compound & space group & system & method & remark & result \\
\hline
Ta2HfSc3P6 & C2/m, #12 & - & r2SCAN meta-GGA & - & electronic DOS in a window of about ±0.4 eV centered on the Fermi energy 0.359 states/eV per atom \\
Bi3Ni4In4Sb & P-43m, #215 & - & HSE06 hybrid DFT & - & electronic DOS in a window of about ±0.4 eV centered on the Fermi energy 0.361 states/eV per atom; highest Gamma-point phonon wavenumber of the calculated cell 169.8 cm-1; excess enthalpy over a mechanical mixture of F-43m InNiSb and F-43m InNiBi 0.839 meV/atom \\
Zr2V2SnGe & Imma & - & r2SCAN meta-GGA & - & electronic DOS in a window of about ±0.4 eV centered on the Fermi energy 0.505 states/eV per atom; polycrystalline shear modulus in the Voigt-Reuss-Hill approximation 49.13 GPa; polycrystalline Young's modulus (Hill) 131.9 GPa; highest Gamma-point phonon wavenumber of the calculated cell 290.1 cm-1; excess enthalpy over a mechanical mixture of P4/nmm ZrVSn and P4/nmm ZrVGe 30.33 meV/atom; Poisson's ratio (Hill) 0.342 \\
GaAl2Zn6V3 & C2/m, #12 & - & GGA-PBEsol & - & electronic DOS in a window of about ±0.4 eV centered on the Fermi energy 0.407 states/eV per atom \\
Ni3PdCo2As3 & Amm2, #38 & - & HSE06 hybrid DFT & - & electronic DOS in a window of about ±0.4 eV centered on the Fermi energy 0.211 states/eV per atom; excess enthalpy over a mechanical mixture of P-62m CoNiAs and P-62m PdNiAs -12.33 meV/atom \\
ZnCdMnO3 & P-3m1, #164 & - & r2SCAN meta-GGA & not the ground state & electronic DOS in a window of about ±0.4 eV centered on the Fermi energy 0.224 states/eV per atom; spin polarization near EF 97.92 %; highest spin magnetic moment among all atomic sites 4.396 Bohr magnetons \\
Ta2TiZrSi2 & I4mm, #107 & - & HSE06 hybrid DFT & - & electronic DOS in a window of about ±0.4 eV centered on the Fermi energy 0.407 states/eV per atom; highest Gamma-point phonon wavenumber of the calculated cell 402.6 cm-1 \\
MoWAu10 & C2/m & - & PBEsol+SOC & - & electronic DOS in a window of about ±0.4 eV centered on the Fermi energy 0.807 states/eV per atom; highest spin magnetic moment among all atomic sites 1.570 Bohr magnetons; largest single-atom μ_orb (magnitude) 0.034 Bohr magnetons \\
Au4Ru2Sc3Zr3 & I4/mmm, #139 & - & WC & - & electronic DOS in a window of about ±0.4 eV centered on the Fermi energy 0.793 states/eV per atom \\
VNi2Ga3 & P4/mmm & - & HSE06 hybrid DFT & - & electronic DOS in a window of about ±0.4 eV centered on the Fermi energy 0.332 states/eV per atom \\
PbHf2 & I4/mcm, #140 & - & MS-B86bl & - & electronic DOS in a window of about ±0.4 eV centered on the Fermi energy 0.448 states/eV per atom \\
In3Zr & Fmmm, #69 & - & r2SCAN meta-GGA & - & electronic DOS in a window of about ±0.4 eV centered on the Fermi energy 0.360 states/eV per atom \\
Al4Cu4Mo3V & I4mm, #107 & pressure: 4 GPa & GGA-PBEsol & - & electronic DOS in a window of about ±0.4 eV centered on the Fermi energy 0.477 states/eV per atom \\
Pt2Zr2Se7Te & P3m1, #156 & uniaxial ε_[1-100] = +1.5%, ε⊥ = 0 & optB86b-vdW & - & electronic DOS in a window of about ±0.4 eV centered on the Fermi energy 0.268 states/eV per atom \\
ZnBaGe & P4/nmm, #129 & - & SG4 & - & electronic DOS in a window of about ±0.4 eV centered on the Fermi energy 0.208 states/eV per atom; highest Gamma-point phonon wavenumber of the calculated cell 181.4 cm-1 \\
MgCdIn & F-43m & - & DFT-LDA & - & electronic DOS in a window of about ±0.4 eV centered on the Fermi energy 0.381 states/eV per atom \\
FeLaSi3 & Fmm2, #42 & - & GGA-PBEsol & doubtful & electronic DOS in a window of about ±0.4 eV centered on the Fermi energy 0.460 states/eV per atom \\
Al9LaSc2 & R-3m, #166 & - & r2SCAN meta-GGA & - & electronic DOS in a window of about ±0.4 eV centered on the Fermi energy 0.490 states/eV per atom \\
SnGeO3 & R3m, #160 & - & GGA-PBEsol & - & electronic DOS in a window of about ±0.4 eV centered on the Fermi energy 0.186 states/eV per atom \\
IrNiSc2 & Cmmm, #65 & - & vdW-DF3-opt2 & - & electronic DOS in a window of about ±0.4 eV centered on the Fermi energy 0.538 states/eV per atom \\
Au3O2 & R-3m, #166 & - & AM05 & - & electronic DOS in a window of about ±0.4 eV centered on the Fermi energy 0.440 states/eV per atom \\
AgLiCu2Y4C2 & I4/mmm, #139 & - & rSCAN & - & electronic DOS in a window of about ±0.4 eV centered on the Fermi energy 0.680 states/eV per atom \\
TaPd5 & P2/m & - & HSE06 hybrid DFT & - & electronic DOS in a window of about ±0.4 eV centered on the Fermi energy 0.350 states/eV per atom \\
Cd3Sn3Se5Te & P3m1 & on the lattice of Cd3Zn3Se5Te & r²SCAN+SOC & - & electronic DOS in a window of about ±0.4 eV centered on the Fermi energy 0.297 states/eV per atom \\
Au3La4Ge & Pmm2, #25 & - & GGA-PBEsol & - & electronic DOS in a window of about ±0.4 eV centered on the Fermi energy 0.923 states/eV per atom \\
MoRh & P4/mmm & - & BLYP & - & electronic DOS in a window of about ±0.4 eV centered on the Fermi energy 0.682 states/eV per atom \\
BiY6O12 & R-3, #148 & - & SG4 & - & electronic DOS in a window of about ±0.4 eV centered on the Fermi energy 0.581 states/eV per atom \\
Ti5MoC4Si2 & P3m1, #156 & - & GGA-PBEsol & - & electronic DOS in a window of about ±0.4 eV centered on the Fermi energy 0.316 states/eV per atom; polycrystalline shear modulus in the Voigt-Reuss-Hill approximation 150.3 GPa; polycrystalline Young's modulus (Hill) 364.1 GPa; elastic stiffness coefficient c11 385.4 GPa; elastic stiffness coefficient c12 102.1 GPa; elastic stiffness coefficient c13 134.7 GPa \\
FeIrSrGe2 & F222, #22 & - & r2SCAN meta-GGA & - & electronic DOS in a window of about ±0.4 eV centered on the Fermi energy 0.581 states/eV per atom; spin polarization near EF -14.38 %; highest Gamma-point phonon wavenumber of the calculated cell 241.1 cm-1; highest spin magnetic moment among all atomic sites 2.782 Bohr magnetons \\
CoNi2Cu3Zn3Al3 & Cmm2 & - & r2SCAN meta-GGA & - & electronic DOS in a window of about ±0.4 eV centered on the Fermi energy 0.423 states/eV per atom; highest Gamma-point phonon wavenumber of the calculated cell 352.8 cm-1; excess enthalpy over a mechanical mixture of P4mm NiCuZnAl and P4mm CoCuZnAl 14.87 meV/atom \\
Mo10ScLa & I4/mmm, #139 & - & GGA-PBEsol & - & electronic DOS in a window of about ±0.4 eV centered on the Fermi energy 0.739 states/eV per atom; polycrystalline shear modulus in the Voigt-Reuss-Hill approximation 81.30 GPa; polycrystalline Young's modulus (Hill) 211.7 GPa; highest Gamma-point phonon wavenumber of the calculated cell 258.1 cm-1; excess enthalpy over a mechanical mixture of P4/mmm ScMo5 and P4/mmm LaMo5 5.102 meV/atom; Poisson's ratio (Hill) 0.302 \\
MoPb2 & I4/mcm & - & r²SCAN+SOC & - & electronic DOS in a window of about ±0.4 eV centered on the Fermi energy 0.565 states/eV per atom \\